Calculated properties

Task: estimate the PBEsol0 result for the ruthenium silver fluoride RuAgF6 in R-3, no. 148 (+2.4% [0001] uniaxial strain).
Answer: calculated band gap 3.04 eV

Q: What does PET-OMat-S (machine-learned potential) give for NaCuFeTeSe in P3m1, no. 156 (remark: without LO-TO splitting)?
A: The highest zone-center phonon frequency is 225 cm⁻¹.

Task: estimate the PBEsol result for Mg3HgS3Se in Amm2, no. 38 (lattice parameters set to Cd3HgS3Se values).
Answer: mean distance to the nearest neighbour 2.525 Å and mean distance from the Mg site to its 4 nearest neighbours 2.537 Å

Task: estimate the r²SCAN result for Tl2SbBi in P-4m2, no. 115.
Answer: elastic constant C13 28.19 GPa, elastic constant C33 44.34 GPa, elastic constant C44 17.18 GPa, Poisson's ratio (Hill average) 0.332, longitudinal speed of sound in a polycrystal 2.530 km/s and transverse speed of sound in a polycrystal 1.268 km/s

Q: What does r²SCAN give for Cd3Ga3Si2SbO14 in P321?
A: The density is 5.652 g/cm³, the mean distance to the nearest neighbour is 1.813 Å, the lattice constant a is 8.057 Å, the lattice constant c is 4.955 Å and the mean distance from the Cd site to its 8 nearest neighbours is 2.547 Å.

Task: estimate the HSE12 result for the lead ruthenium oxide PbRuO3 in Pnma, no. 62 (under 8 GPa).
Answer: net magnetic moment 0.40 μB per atom

Q: What does PBEsol+SOC give for the manganese bismuth oxide MnBiO4 in I41/amd, no. 141 (AFM ↑↑↓↓)?
A: The net magnetic moment is 0.00 μB per atom.

Q: What does PBEsol give for Sc2GaAlN4 in I-4 (+3% uniaxial strain along [110])?
A: The lowest optical phonon at the zone centre (negative if imaginary) is 224.1 cm⁻¹, the mean electronic relative permittivity is 6.275 and the long-wavelength refractive index (mean over directions) is 2.505.